* TiAl3-type Pd3Ta, zinc on the palladium site (Zn_Pd) (site 1 of 2), site fraction 1/27: GGA-PBEsol density of states within about 0.4 eV of the Fermi level 0.402 states/eV per atom
* RuCeSi3 in I4mm, No. 107, (100) surface, film thickness 6.2 Å: r2SCAN+SOC density of states within about 0.2 eV of the Fermi level 1.395 states/eV per atom
* bismuth vanadate (BiVO4) in C2, No. 5, (100) surface, film thickness 12.6 Å: HSE computed band gap 4.4 eV
* Cu2Sc3CsTe6 in C2/m, No. 12, neutral tellurium-site vacancy (V_Te) (next to 4 Sc), pure-element reservoirs, 36-atom supercell: r²SCAN (remark: doubtful) defect formation energy 3.6 eV